| formula | space group | system | functional | remark | directionally averaged hole effective mass (harmonic mean) [m_0] |
|---|---|---|---|---|---|
| K3AlP2 | C2/c, No. 15 | - | DFT-r2SCAN | doubtful | 1.969 |
| C6H4F8N2O6 | P-1, No. 2 | under uniaxial strain of -1% in the [100] direction | r²SCAN+rVV10 | doubtful | 4.699 |